In4CuY5 [P4/mmm] by PET-OMat-S (machine-learned potential) → bulk modulus B0 58 GPa
Pt4Rh4V [I4/mmm] by DFT-HSE06 → calculated electronic band gap 0.00 eV
Co8Ti [I4/mmm], Ti_Co[0] (next to 10 Co and 2 Ti), Ti-rich environment, 27 atoms per supercell by DFT-PBEsol → energy of formation -0.66 eV
SnCdS2 [P6_3mc], (11-20) face, 6.0 Å thin film by DFT (LDA) → ionisation energy 5.36 eV
PbMgS2 [C2/m], (100) face, 22.5 Å thin film by DFT-r2SCAN → ionisation energy 4.53 eV
MgTiAu4 [Cmmm], (010) surface, 4.3 Å film by WC → density of states within about 0.2 eV of the Fermi energy 1.085 states/eV per atom
AlCr5 [Cmmm] by vdW-DF2 (remark: doubtful: the moment doesn't fit the electron count, so bands are partly filled on this k-mesh) → calculated electronic gap between occupied and empty levels 0.000 eV
TiS3 (titanium trisulfide) [P2_1/m], Rh_S (site 2 of 3), substitution level 1/24 by PBEsol+DMFT → largest paramagnetic-state d-shell local moment at long times 0.590 μB, maximum short-time (τ = 0) d-shell moment 1.447 μB
Al2Ti [Pmmn], (010) face, 7.5 Å thin film by SevenNet-0 (machine-learned potential) → specific surface energy 1.17 J/m2
RuSc2GeSi [C2/m], (010) face, 8.1 Å thin film by DFT-r2SCAN → specific surface energy 2.10 J/m2
WMn3O6 [R-3], V_Mn[0], 40-site supercell, all Δμ = 0 relative to the elemental phases by r2SCAN+rVV10 (remark: not the ground state) → energy of formation 2.34 eV
Ni5Co6Fe [Immm] by DFT-PBEsol → longitudinal acoustic velocity (polycrystalline average) 6.426 km s⁻¹, transverse sound velocity vt of the polycrystalline aggregate 3.498 km s⁻¹, Debye temperature derived from elastic moduli 531.0 K
Sn2Si3Ge2C [Pm] by DFT-r2SCAN → ΔHf 0.32 eV atom⁻¹
Al2ZnNi5 [Cmmm], V_Ni[0] (site 3 of 3), 32-site supercell, all Δμ = 0 relative to the elemental phases by PET-OMat-S (machine-learned potential) → energy of formation 1.51 eV
Pd2Te2SeS, Br_Se in a sheet, substitution level 1/4 by HISS (remark: doubtful) → work function 6.45 eV
Ga9Co2Ba [P6/mmm], H_i[0], 24-atom host supercell by vdW-DF-cx → density of states within about 0.4 eV of the Fermi energy 0.224 states/eV per atom
Al6Cu3Sr2, film with its surfaces parallel to the (10-10) planes, film thickness ~13 Å, plane indexed on the ordered lattice, Ag replacing the outermost Cu atoms by MGGAC → work function 3.15 eV
MoCoNi2 [I4/mmm], neutral H interstitial, 36-atom cell, from the pure elements by BEEF-vdW (remark: doubtful: it includes the strain energy of another functional's geometry) → energy of formation 0.42 eV
CdSbI [P21/m] by SevenNet-l3i5+D3(BJ) (machine-learned potential) (remark: doubtful: it relaxed to a cell whose proportions differ from the given one's by over 8%) → lowest ω_opt(Γ) (< 0 if imaginary) 25.75 cm⁻¹
LiNaSiH6 [P312], Na_Li[0], 72-atom host supercell by HISS → calculated maximum gap around the Fermi energy 3.886 eV, calculated electronic gap between occupied and empty levels 3.886 eV
ZnCuIrSr [R3m], Cu_Zn[0], 32-site supercell, all Δμ = 0 relative to the elemental phases by DFT-r2SCAN → energy of formation 0.65 eV
Pd2Ge [P31m], Li_Pd (11-fold site), substitution level 1/18 by r2SCAN+SOC (remark: doubtful: it includes the strain energy of another functional's geometry) → energy of substitution -0.35 eV
PdV4Ta4 [Cm] by DFT-r2SCAN → theoretical density 12.25 g/cm^3, average nearest-neighbor distance 2.654 Å, a 13.19 Å, unit-cell edge length b 3.209 Å, lattice parameter c 9.316 Å, β (conventional cell) 134.7 °
Cr5Mn3W4Ge2Si2 [Fmm2] by HSEsol (remark: doubtful: it includes the strain energy of another functional's geometry) → excess enthalpy over a mechanical mixture of P4/mmm W2Mn4GeSi and P4/mmm W2Cr4GeSi -104.4 meV atom⁻¹